[r2SCAN+rVV10] amorphous MoO3 with an OH density of 4.1 nm⁻², as a model of native Mo oxide, reaction C3H9OSi* + H2O → C3H10OSi + OH* at a full inhibitor layer of (dimethylamino)trimethylsilane (bound by SiMe3(NMe2) + H* → SiC3H9* + C2H7N; 2.7 per nm²), 1.46 nm² cell (remark: one patch of a glass that a learned potential made): zero-point vibrational energy (ZPVE) correction to the transition-state energy vs separated reactants = 0.02 eV
[r2SCAN with HSE06 band edges] Al7BN8 [#8], carbon-for-nitrogen substitution, an ordered alloy, on the 2a site with 1 B + 3 Al neighbours at a mean 1.83 Å, in the growth that favours it most, with chemical potentials relative to the elements of 0 eV for C and -2.59 eV for N (remark: the host itself is unstable; the chemical potentials are unsure; not checked against measurements): formation energy (charge +2, Fermi level at VBM) = -0.52 eV, formation energy (charge +1, Fermi level at VBM) = 0.73 eV, formation energy (charge 0, Fermi level at VBM) = 1.97 eV, formation energy (charge -1, Fermi level at VBM) = 3.77 eV, formation energy with the Fermi level at midgap = 1.23 eV
[PBEsol on r2SCAN+rVV10 geometries] the 180° domain wall on (10-10) in wurtzite Al0.333Ga0.667N, the zigzag inversion boundary IDB*, one random arrangement of 216 sites (remark: not checked against measurements): domain wall energy = 305 mJ/m², mean areal energy barrier for flat-wall motion over one step = 522 mJ/m²
[harmonic transition-state theory on rev-vdW-DF2] reaction Ru(EtCp)2* → Ru(cyclo[C(CHCH3)CHCHCHCH])(EtCp)* + H* on Ru(0001) precovered with 5.0 H per nm², 1.59 nm² cell (remark: this method missed its lab check on clean surfaces' barriers; the search may have missed a lower arrangement of the layer; may be too fast, as any rise to the separated fragments isn't counted): log10 of the forward rate constant in s⁻¹ at 200 °C = 8.9, log10 of the forward rate constant in s⁻¹ at 300 °C = 9.6, log10 of the forward rate constant in s⁻¹ at 400 °C = 10.2
[r2SCAN on r2SCAN+rVV10 geometries] hydroxylated (-111) face of monoclinic-phase HfO2 bearing 2.3 terminal and 2.3 bridging OH groups per square nanometer, surface Hf atom (bonded to 7 O, and to F of the adsorbate; 1.9 Å below the adsorbate-free surface's top heavy atom) beside intact adsorbed WF6, coverage 0.76 per nm²: ground-state q_Bader(Hf) = 2.68 e, Q_Bader of Hf (final state, incl. core-hole charge) = 2.84 e
[r²SCAN] polar orthorhombic (Pca21) HfO2 with La on 6.25% of the cation sites and compensating vacancies on 1.56% of the O sites, (111) film at -2% biaxial strain, one quasi-random Hf30La2O63 cell, single domain, axis 1 the long one and 3 along the polarization as counted from fluorite (remark: not checked against measurements): piezoelectric strain coefficient d33,f of a clamped thin film, normal to the film plane = -5.96 pm/V
[GGA-PBEsol] perovskite SrTiO3 with 2 La for Sr and 1 Sr vacancy in 8 formula units, lowest arrangement found, stress-free, space group P-4m2, pseudocubic axes a ≤ b ≤ c (remark: not checked against measurements): unit cell parameter a = 3.870 Å, lattice parameter b = 3.870 Å, cell parameter along the c axis = 3.892 Å, V_cell/Z = 58.28 Å3, average cation–anion–cation bond angle between linked octahedra = 168.1 deg
[RPBE on rescaled r2SCAN geometries] Cu [#225], substrate-free layer, 3.93 nm thick, parallel to the (100) plane, 22 atomic layers (remark: this method missed its lab check on elements' work functions): electron work function = 4.31 eV